Computed values

crystal & space group & functional & calculated bandgap energy [eV] \\
\hline
MnSn2 & I4/mcm & DFT-PBEsol & 0.00 \\